[LAK on r2SCAN geometries] amorphous oxide with a metal composition of In:Ga:Zn = 2:1:3, Zn atom (bonded to 4 O at 1.96 to 2.04 Å), defect-free, quenched sample 4 (remark: such values missed their lab check; a learned potential made the glass): nuclear quadrupole coupling constant C_Q of ⁶⁷Zn = 17.0 MHz
[r2SCAN meta-GGA] amorphous In-Zn mixed oxide with a molar In-to-Zn ratio of 1:3, Zn atom (bonded to 4 O and 1 H; to 4 O without the defect; 1.71 Å from the defect) at an O vacancy with one H 2.1 Å away (charge -1; as H on metal; the missing O was bonded to 2 In and 2 Zn; the metals nearest to the vacant site are Zn at 1.7 Å, In at 2.0 Å, Zn at 2.3 Å, In at 2.6 Å and Zn at 2.6 Å) (remark: such values missed their lab check; a learned potential made the glass; it may ionize in a larger cell; metals trap two of the electrons, and in HSE06 such forms are almost never as stable as charge +1): nuclear quadrupole coupling constant C_Q of ⁶⁷Zn = 25.6 MHz, electric field gradient asymmetry parameter = 0.32